Calculated properties

freestanding (100)-oriented tetragonal ZrO2 (P42/nmc) thin film with a thickness of 8 cation layers, indexed on a 3.6 × 3.6 × 5.2 Å cell, at -3% biaxial strain, bare by HSE06 on r2SCAN+rVV10 geometries (remark: not checked against measurements) → energy of the equally strained crystal that it was cut from relative to the bulk monoclinic (P21/c) phase without strain 150.0 meV per cation
freestanding (110)-oriented tetragonal HfO2 (P42/nmc) thin film with a thickness of 6 cation layers, indexed on a 3.6 × 3.6 × 5.2 Å cell, at -1.5% biaxial strain, bare by HSE06 on r2SCAN+rVV10 geometries (remark: not checked against measurements) → energy of the equally strained crystal that it was cut from relative to the bulk monoclinic (P21/c) phase without strain 180.1 meV per cation